At the r2SCAN level, Zr<sub>2</sub>TaC<sub>3</sub> [#139] shows a rigidity modulus of 201 GPa and an E-modulus of 481 GPa. According to Boltzmann equation in r2SCAN, LaPN<sub>2</sub> [#15] has a coherence fraction κ<sub>C</sub>/(κ<sub>P</sub> + κ<sub>C</sub>) at 300 K from r2SCAN BTE calculations of 3.59 %, a max-to-min anisotropy ratio of the phonon thermal conductivity at 300 K from r²SCAN BTE calculations of 1.47, a lattice contribution to the thermal conductivity along the least conducting axis at 300 K, calculated by solving the BTE with the r²SCAN functional of 4.21 W/mK, a mean relative phonon linewidth at 300 K (BTE, r2SCAN) of 2.39 % and a directionally averaged lattice contribution to the thermal conductivity at 300 K (DFT, r2SCAN) of 4.88 W/mK. At the r2SCAN level, Cu(BF<sub>4</sub>)F [#15] shows an attenuation length at a wavelength of 30.4 nm from time-dependent DFT of 13.3 nm, an attenuation length at a wavelength of 58.4 nm from time-dependent DFT of 9.9 nm, a reflectance at a wavelength of 30.4 nm from time-dependent density functional theory of 1.05 % and a reflectance at a wavelength of 58.4 nm from time-dependent density functional theory of 4.99 %. According to r2SCAN, the (1 1 1) face of Co<sub>3</sub>Al<sub>2</sub>Si [#123] has a surface energy σ of 2.30 J/m². At the r2SCAN level, the (1 0 0) face of TaVO<sub>4</sub> [#109] shows a valence band maximum below the vacuum level of 5.21 eV. At the r2SCAN+rVV10 level, BaPbCl<sub>2</sub>F<sub>2</sub> [#99] shows a ρ<sub>calc</sub> of 5.85 g/cc, an energy above the lowest-energy combination of other phases of 13 meV atom⁻¹ and a cohesive energy per atom of 4.51 eV per atom. At the HSE06 level, Er<sub>3</sub>ScS<sub>6</sub> [#11] (remark: 4f levels left out) shows a calculated smallest direct band-gap energy E<sub>g</sub>,dir of 1.77 eV. According to r2SCAN, the (1 0 0) face of ScFe<sub>4</sub>Si<sub>2</sub> [#58] has a vacuum work function of 3.74 eV.